DFT results

| formula | space group | method | remark | E<sub>mix</sub> (ref. Hf<sub>2</sub>Zr<sub>2</sub>S<sub>5</sub>Te<sub>3</sub> and Hf<sub>2</sub>Zr<sub>2</sub>Se<sub>5</sub>Te<sub>3</sub>, both Pm) [meV per atom] |
|---|---|---|---|---|
| ordered Hf<sub>0.5</sub>Zr<sub>0.5</sub>Se<sub>0.75</sub>S<sub>0.5</sub>Te<sub>0.75</sub> | Pm, no. 6 | r2SCAN+D3(BJ) | doubtful: the cell and its end members may not have kept one structure | 1.549 |
| ordered Hf<sub>0.5</sub>Zr<sub>0.5</sub>SeS<sub>0.25</sub>Te<sub>0.75</sub> | Pm, no. 6 | r2SCAN+D3(BJ) | doubtful: the cell and its end members may not have kept one structure | 0.564 |